* O at the Cu Σ11 (113) symmetric tilt GB with [1-10] tilt axis (fcc), one impurity atom per 0.85 nm²: DFT (PBEsol) (remark: the same calculation in r2SCAN missed its lab check) energy change on moving the solute from an interstitial site in bulk Cu to the most stable segregation site -0.74 eV